Computed values

Substitutional Ti on the Hf site neighboring interstitial N (Ti(Hf)–Nᵢ) in m-HfO₂ (total magnetic moment 1 μB for q = -2 and 0 μB for q = -3, metastable configuration at q = -2) was studied in HISS (remark: one charge is never the lowest (negative U); the same atoms are lower as another defect; the host also self-traps holes; such values missed their lab check), where its vertical PL energy, valence band hole captured by the defect at q = -3 equals 1.48 eV and its vertical valence-band-to-defect transition energy, initial charge -2 equals 5.23 eV.